ordered Sn0.3Ge0.4Si0.3 (Cm) by DFT (PBEsol) → E_form 0.1 eV/atom
Nb5ZrN6 (R32) by PW91 (remark: doubtful: it includes the strain energy of another functional's geometry) → E_form -1.5 eV/atom
Cd6Ni16Ge7 (Fm-3m) by DFT (PBE) → E_form -0.2 eV/atom
NaK5Se3 (P-62m) by DFT (PBE) → E_form -0.9 eV/atom
AlFe3La2Si (P21/c) by DFT (PBE) → E_form -0.2 eV/atom
Bi2Co2Al2O9 (Pbam) by PBE+U → E_form -2.1 eV/atom
VBiLiO4 (Imma) by PBE+U → E_form -2.1 eV/atom
Cd3Zn3STe5 (Pmmm) by DFT (PBE) → E_form -0.2 eV/atom
CrFe3O6 (R3) by DFT (PBEsol) (remark: doubtful: it includes the strain energy of another functional's geometry) → E_form -1.5 eV/atom
Mn2SrF8 (I422) by PBE+U → E_form -3.1 eV/atom
Zr3CN2 (C2/m), C2/m order with 44% unlike pairs by DFT (PBE) → E_form -1.5 eV/atom
WReS4 (P-3m1) by DFT (PBEsol) (remark: doubtful: it includes the strain energy of another functional's geometry) → E_form -0.6 eV/atom
In4PAs2Sb (Cm) by PBE+D3(BJ) → E_form -0.1 eV/atom
Ni2CoFe (F-43m) by optB88-vdW (remark: doubtful: it includes the strain energy of another functional's geometry) → E_form 0.0 eV/atom
PdPtGeSi (Pm) by DFT (r2SCAN) → E_form -0.5 eV/atom
Mo3TaN4 (R-3m) by PET-OMat-S (machine-learned potential) → E_form -0.3 eV/atom
ordered MgHf0.5Zr0.5O3 (P4/mmm) by DFT (PBE) → E_form -2.5 eV/atom
magnesium metasilicate (MgSiO3) (C2/m) by r2SCAN+D3(BJ) (remark: doubtful: it includes the strain energy of another functional's geometry) → E_form -3.1 eV/atom [expt.: MgSiO3 (enstatite, Pbca): formation enthalpy -1545.1 kJ/mol (298 K)]
MoNbCSi (R3m) by SevenNet-l3i5 (machine-learned potential) → E_form -0.4 eV/atom
tin(IV) oxide (SnO2) (C2/c) by DFT (r2SCAN) (remark: doubtful: it includes the strain energy of another functional's geometry) → E_form -1.6 eV/atom [expt.: SnO2 (tetragonal, P42/mnm): formation enthalpy -580.7 kJ/mol (298 K)]
Ti2PbCaO6 (I-42m) by DFT (PBE) (remark: doubtful: it includes the strain energy of another functional's geometry) → E_form -2.7 eV/atom
ordered In0.5Ga0.5P0.5Sb0.5 (Pmm2) by PET-OMAD-S (machine-learned potential) → E_form -0.1 eV/atom
In2TeP (Ama2) by DFT-LDA → E_form 0.0 eV/atom
AgMo (Pmma) by DFT (PBE) → E_form 0.5 eV/atom
rock-salt LaN (Fm-3m) by PET-MAD-S 1.6 (machine-learned potential) → E_form -1.7 eV/atom [expt.: formation enthalpy -299.4 kJ/mol (298 K)]
BaB2C6 (Amm2) by DFT (r2SCAN) (remark: doubtful: it includes the strain energy of another functional's geometry) → E_form -0.3 eV/atom
CoGeH3 (Cmcm) by rev-vdW-DF2 → E_form 0.2 eV/atom
AuScI4 (C2/m) by DFT (PBE) (remark: doubtful: it includes the strain energy of another functional's geometry) → E_form -0.9 eV/atom
La3Si2 (P4/mbm) by PET-OMat-S (machine-learned potential) → E_form -0.6 eV/atom
ordered AgI0.5Br0.5 (Imm2) by DFT-LDA (remark: doubtful: it includes the strain energy of another functional's geometry) → E_form -0.4 eV/atom
barium hydride chloride (BaHCl) (P63/mmc) by RPBE (remark: doubtful: it relaxed to a cell whose proportions differ from the given one's by over 8%) → E_form -1.5 eV/atom
Co8Fe3Si5 (Pm-3m) by DFT (PBE) → E_form -0.4 eV/atom